r²SCAN gives RhCuAl2 [Fm-3m] a compression modulus of 174 GPa.
GGA-PBEsol predicts that LiTi2Ir [P4/nmm] has a compression modulus of 65 GPa.
r²SCAN gives Ac3O4 [P-3m1] a compression modulus of 80 GPa.
r²SCAN predicts that SnAs3 [R-3m] has a compression modulus of 43 GPa.
GGA-PBEsol gives RbZr2OTe2 [P4/mmm] a compression modulus of 47 GPa.
r2SCAN+rVV10 predicts that Cs2Te2 [Cmce] has a compression modulus of 13 GPa.
r²SCAN predicts that Nb4MoGe5Sb5 [P4/n] has a compression modulus of 134 GPa.
r2SCAN+U gives CaFe3Ti4O12 [Im-3] a compression modulus of 217 GPa.